Calculated properties

columbium carbide (NbC) (Fm-3m, #225), Sc in solid solution, chemical potentials bounded by the elemental phases or spontaneous vacancy formation, competing compounds not considered by optB86b-vdW on r2SCAN geometries (remark: the same calculation in r2SCAN missed its lab check; this route is in doubt) → equilibrium activation energy of diffusion by Nb vacancies, from its most stable site (Nb-rich) 8.81 eV, equilibrium activation energy of diffusion by Nb vacancies, from its most stable site (C-rich) 8.68 eV